| Formula | System | Method | Remark | Adsorption energy before reaction (negative if bound) [eV] |
|---|---|---|---|---|
| single-silanol-terminated (101) surface of α-cristobalite SiO2 with a hydroxyl density of 4.9 nm⁻² | etch step (*NH)Si(CH3)3 + HF(g) → *NH2 + SiF(CH3)3(g) (HF breaking the last Si-N back bond), 1.63 nm² slab model | RPBE//r2SCAN+rVV10 | not checked against measurements; a proton is already shared or passed in the adsorbed state | -0.41 |